[r²SCAN+SOC] Pt10GeSi4 (space group C2/m), (100) surface, 10.2 Å film: mean density of states in a window of roughly ±0.2 eV centred on EF = 0.348 states/eV per atom
[PBEsol] SrRhGa (space group P4/nmm), (100) surface, 17.4 Å film: mean density of states in a window of roughly ±0.2 eV centred on EF = 0.528 states/eV per atom
[r²SCAN+D3(BJ)-ATM] SnZrTe4 (space group P2/m, no. 10) (remark: doubtful): mean density of states in a window of roughly ±0.2 eV centred on EF = 0.338 states/eV per atom
[HSE06] YAgSn (space group P63mc), (10-10) surface, 12.1 Å film: mean density of states in a window of roughly ±0.2 eV centred on EF = 0.236 states/eV per atom